DFT results

Crystal	Space group	Case	Method	Remark	Result
Ag2Zn3Ga2	C2/m	(100) surface, 17.3 Å film	HSE06	-	E_vac − EF 4.20 eV
tetragonal intermetallic LaNi9In2	P4/mbm, No. 127	(100) slab, 4.1 Å thick	HSE06	doubtful: it includes the strain energy of another functional's geometry	specific surface energy 1.46 J/m2
monoclinic indium gallium selenide In5Ga3Se8	Pm, No. 6	Sb on the Se site (Sb_{Se}) (site 8 of 8), 1 in every 16 substituted	r²SCAN+D3(BJ)	-	substitution energy E_sub 2.35 eV
M'-YTaO4	-	Sc on the Y site (Sc_{Y}), 1 in every 4 substituted	AM05	doubtful: it includes the strain energy of another functional's geometry	substitution energy E_sub 0.87 eV